[evGW@r²SCAN] orthorhombic AlOBr (space group No. 59): calculated minimum direct energy gap = 7.997 eV
[r²SCAN+D3(BJ)] triclinic ordered AlSBr₀.₂₅Cl₀.₂₅I₀.₅ (space group No. 1) (remark: doubtful): hole conductivity effective mass (directional harmonic mean) = 0.724 m_e